Simulation summary

| compound | system | functional | remark | ¹⁷O quadrupolar coupling constant C_Q [MHz] |
|---|---|---|---|---|
| amorphous In-Ga-Zn oxide (In:Ga:Zn = 3:1:1) | O atom (bonded to 2 In and 2 Zn; 2.75 Å from the defect) at interstitial H (charge -1; as H on metal; nearest metals Zn at 1.6 Å, In at 1.9 Å, In at 3.0 Å, In at 3.4 Å and In at 3.5 Å) | LAK on r²SCAN geometries | such values missed their lab check; a learned potential made the glass; usually not the lowest form at this charge | 1.95 |